crystal & case & method & remark & ∫(ρ↑ − ρ↓) dV over the atom's Voronoi cell [electrons] \\
\hline
monoclinic hafnium(IV) oxide & silicon–tungsten defect pair (Si_Hf–W_Hf), charge -2, spin 1, about C1 symmetry, nucleus: Si with 3 O at 1.67 to 1.70 Å, part of the defect, 3.66 Å from the atom with the most spin & DD-PBE0 on HSE06 geometries & may be spin-contaminated & -0.593 \\